Within r2SCAN, CaRu2P2 (I4/mmm) is found to have a Ca-3d N(EF) per eV per Ca atom of 0.15, a Ru-4d N(EF) per eV per Ru atom of 0.30 and a P-3p N(EF) per eV per P atom of 0.13.
LaCmPo6 (Amm2) was studied in r²SCAN+rVV10, where its La-5d N(EF) per eV per La atom equals 0.045, its La-4f N(EF) per eV per La atom equals 0.035, its Fermi-level density of states projected onto Cm 6d orbitals (eV⁻¹ per Cm atom) equals 0.047, its Fermi-level density of states projected onto Cm 5f orbitals (eV⁻¹ per Cm atom) equals 0.047 and its Po-6p N(EF) per eV per Po atom equals 0.27.
Within r2SCAN, Nb2GaSb3 (P-4m2) is found to have a Nb-4d N(EF) per eV per Nb atom of 0.54, a Ga-4s N(EF) per eV per Ga atom of 0.010, a Ga-4p N(EF) per eV per Ga atom of 0.059, a Sb-5s N(EF) per eV per Sb atom of 0.007 and a Sb-5p N(EF) per eV per Sb atom of 0.094.
TaCoPd (C2/m) was studied in r2SCAN, where its Ta-5d N(EF) per eV per Ta atom equals 0.39, its Co-3d N(EF) per eV per Co atom equals 0.25 and its Pd-4d N(EF) per eV per Pd atom equals 0.10.
Within r2SCAN, TaNb4Cu4Si4 (I4/m) is found to have a Ta-5d N(EF) per eV per Ta atom of 0.29, a Nb-4d N(EF) per eV per Nb atom of 0.57, a Cu-3d N(EF) per eV per Cu atom of 0.078 and a Si-3p N(EF) per eV per Si atom of 0.095.
Within r2SCAN, La2PtSi (Amm2) is found to have a La-5d N(EF) per eV per La atom of 0.45, a La-4f N(EF) per eV per La atom of 0.062, a Pt-5d N(EF) per eV per Pt atom of 0.13 and a Si-3p N(EF) per eV per Si atom of 0.33.
Within r2SCAN, LaYCo2 (Amm2) is found to have a La-5d N(EF) per eV per La atom of 0.29, a La-4f N(EF) per eV per La atom of 0.024, an Y-4d N(EF) per eV per Y atom of 0.25 and a Co-3d N(EF) per eV per Co atom of 0.16.
Within r2SCAN, Zr2ZnN (Cmcm) is found to have a Zr-4d N(EF) per eV per Zr atom of 0.78, a Zn-3d N(EF) per eV per Zn atom of 0.021 and a N-2p N(EF) per eV per N atom of 0.066.